With PBEsol, we obtain for Fe6PtNi [P4/mmm, #123] (-0.5% [100] uniaxial strain) a cell volume per atom of 11.8 A^3/atom.